formula	symmetry	case	method	remark	result
Li₂CaAg₂P₂	R3̄m	(112̄0) face, 10.6 Å thick film	HSE06	-	calculated band gap 0.7 eV
NbWMo₁₄	P4/mmm	neutral hydrogen interstitial, 32-atom supercell, elemental reference states	MS1	doubtful: it includes the strain energy of another functional's geometry	defect formation energy 0.6 eV